Calculations on Ta2WS5Se (Cm) with rVV10 yield a K_0 of 54 GPa. Calculations on a chromium-for-molybdenum substitution (Cr_{Mo}) in Ta3W3Mo (R3m) (1 of 4 replaced) with r²SCAN yield an energy of substitution of 0.94 eV.